Calculated properties

According to r2SCAN, chalcopyrite BeCN2 (I-42d) has a shear modulus of elasticity of 308.1 GPa and a Young's modulus (Y) of 706 GPa. According to r2SCAN+U, CoB2O4 (C2/c) has a volume per atom of 8 Å3/atom.